At the vdW-DF2 level, intermetallic Ti2Pt3Ni3 (space group Pmmm) shows a DOS within ~0.4 eV of E_F of 0.674 states/eV per atom. According to DFT (PBEsol), the (010) surface of Sr2AuCu (space group P21/m) (8.9 Å film) has a surface energy σ of 0.7 J m⁻².